With r2SCAN, we obtain for Cu24Al7Ge (Imm2) a formation energy per atom of -0.17 eV atom⁻¹.
Calculations on V3GeN (Cmcm, #63) with PBEsol yield a formation energy per atom of -0.84 eV atom⁻¹.
Calculations on spinel MgY2Te4 with r2SCAN+rVV10 yield a formation energy per atom of -1.49 eV atom⁻¹.
With HSE06, we obtain for CaLi2SiO4 (I-42m, #121) a formation energy per atom of -2.78 eV atom⁻¹.